{"compound": "silicon", "system": "Rh substitutional, charge 0, spin 1/2, about C3v symmetry, nucleus: Rh with 4 Si at 2.30 to 2.34 Å, part of the defect, 2.34 Å from the atom with the most spin", "method": "PBEsol on HSE06 geometries", "remark": "transition-metal guests' couplings missed their lab check; sensitive to the k-mesh; the orbital term is left out, and may be large", "isotropic ¹⁰³Rh hyperfine coupling a [MHz]": -1.31, "axial ¹⁰³Rh hyperfine coupling b (A∥ = a + 2b) [MHz]": -12.5}